Simulation summary

Calculations on the reaction [C4H9O3P]H* + Ru(EtCp)2 → [C4H9O3P]Ru(EtCp)* + EtCpH (Ru(EtCp)2 = bis(ethylcyclopentadienyl)ruthenium) at a full inhibitor layer of butylphosphonic acid (bound by BuPO3H2 + OH* → PC4H10O3* + H2O; 0.7 per nm²) on methylated a-SiO$_{2}$ slab modeling SiOCH, bearing 2.8 Si-CH$_{3}$ groups and 1.4 OH groups per nm² (1.45 nm² cell, gas at 10 Pa) with transition-state theory on rev-vdW-DF2//r2SCAN+rVV10 (remark: not checked against measurements; one patch of a glass that a learned potential made; the slab may have a lower form; with estimated vibrations) yield a log10 of the net rate per site in s⁻¹ at 150 °C, for this reaction in the absence of competing ones of -14.1, a log10 of the net rate per site in s⁻¹ at 250 °C, for this reaction in the absence of competing ones of -11.5 and a log10 of the net rate per site in s⁻¹ at 350 °C, for this reaction in the absence of competing ones of -9.8.
Calculations on the reaction Hf(NMe2)4 → Hf(NMe2)3* + NMe2* (Hf(NMe2)4 = tetrakis(dimethylamido)hafnium) at a full inhibitor layer of butanethiol (bound by BuSH → C4H9S* + ½ H2; 5.7 per nm²), less one molecule per cell, on clean (0001) surface of ruthenium (1.57 nm² cell, gas at 10 Pa) with transition-state theory on r2SCAN+rVV10 (remark: not checked against measurements; from a constrained structure, not a true saddle; the final products' energy is unknown; with estimated vibrations) yield a log10 of the net rate per site in s⁻¹ at 150 °C, for this reaction in the absence of competing ones of -59.3, a log10 of the net rate per site in s⁻¹ at 250 °C, for this reaction in the absence of competing ones of -49.3 and a log10 of the net rate per site in s⁻¹ at 350 °C, for this reaction in the absence of competing ones of -42.4.
Calculations on the reaction aniline → NHPh* + H* (by N-H scission, opening one of the surface's Si-N bonds) on β-phase Si$_{3}$N$_{4}$ (0001) facet with areal densities [Cl] = 6.0 nm⁻² and [NH] = 6.0 nm⁻² (1.50 nm² cell, gas at 10 Pa) with transition-state theory on ωB97M-V//r2SCAN+rVV10 (remark: r2SCAN+rVV10 missed its lab check on sticking probabilities; a higher saddle may lie on the way; the product can fall back, so it assumes a further step that takes 1 s; with estimated vibrations) yield a log10 of the net rate per site in s⁻¹ at 150 °C, for this reaction in the absence of competing ones of -30.2, a log10 of the net rate per site in s⁻¹ at 250 °C, for this reaction in the absence of competing ones of -24.8, a log10 of the net rate per site in s⁻¹ at 350 °C, for this reaction in the absence of competing ones of -22.4 and a log10 of the net rate per site in s⁻¹ at 450 °C, for this reaction in the absence of competing ones of -21.3.
Calculations on the reaction SiPh(OMe)3 → SiPh(OMe)2* + OMe* (SiPh(OMe)3 = trimethoxy(phenyl)silane) on amorphous HfO$_{2}$ surface with an OH density of 6.7 nm⁻² (1.19 nm² cell, gas at 10 Pa) with transition-state theory on HSE06-D3(BJ)//r2SCAN+rVV10 (remark: r2SCAN+rVV10 missed its lab check on sticking probabilities; a lower path may exist; a proton moves first, over the path's highest saddle; includes a surface proton's move; one patch of a glass that a learned potential made; other bonds change too; the product can fall back, so it assumes a further step that takes 1 s) yield a log10 of the net rate per site in s⁻¹ at 150 °C, for this reaction in the absence of competing ones of 0.5, a log10 of the net rate per site in s⁻¹ at 250 °C, for this reaction in the absence of competing ones of 0.1, a log10 of the net rate per site in s⁻¹ at 350 °C, for this reaction in the absence of competing ones of -2.5 and a log10 of the net rate per site in s⁻¹ at 450 °C, for this reaction in the absence of competing ones of -4.4.
Calculations on the reaction O-H* + AlMe2(OiPr) → O-AlMe2* + iPrOH (AlMe2(OiPr) = isopropoxodimethylaluminium) at a full inhibitor layer of aniline (bound by aniline + OH* → C6H6N* + H2O; 4.5 per nm²), less one molecule per cell, on amorphous Al$_{2}$O$_{3}$ surface with an OH density of 7.2 nm⁻² (1.11 nm² cell, gas at 10 Pa) with transition-state theory on ωB97M-V//r2SCAN+rVV10 (remark: not checked against measurements; an unconfirmed saddle; one patch of a glass that a learned potential made; the slab has a lower form; with estimated vibrations) yield a log10 of the net rate per site in s⁻¹ at 150 °C, for this reaction in the absence of competing ones of -2.1, a log10 of the net rate per site in s⁻¹ at 250 °C, for this reaction in the absence of competing ones of -2.9 and a log10 of the net rate per site in s⁻¹ at 350 °C, for this reaction in the absence of competing ones of -3.3.
With transition-state theory on r2SCAN+rVV10, we obtain for the reaction Hf(OiPr)4 → Hf(OiPr)3* + OiPr* (Hf(OiPr)4 = tetraisopropoxohafnium) on clean (110) surface of tungsten (1.48 nm² cell, gas at 10 Pa) (remark: this method missed its lab check on sticking probabilities; a lower path may exist; the product can fall back, so it assumes a further step that takes 1 s) a log10 of the net rate per site in s⁻¹ at 150 °C, for this reaction in the absence of competing ones of -1.4, a log10 of the net rate per site in s⁻¹ at 250 °C, for this reaction in the absence of competing ones of -1.0, a log10 of the net rate per site in s⁻¹ at 350 °C, for this reaction in the absence of competing ones of -0.8 and a log10 of the net rate per site in s⁻¹ at 450 °C, for this reaction in the absence of competing ones of -0.7.